According to r2SCAN+rVV10, AuCuSe (Cmme, no. 67) has a theoretical density of 9.63 g/cm³, an energy above the convex hull of competing phases of 153 meV atom⁻¹, a cohesive energy of 3.52 eV/atom and a DOS at EF of 0.08 per eV per atom.
According to DFT (PBEsol), Al16Fe4Nb3Ti (P4/mmm, no. 123) has a theoretical density of 4.73 g/cm³, an energy above the convex hull of competing phases of 39 meV atom⁻¹ and a DOS at EF of 0.67 per eV per atom.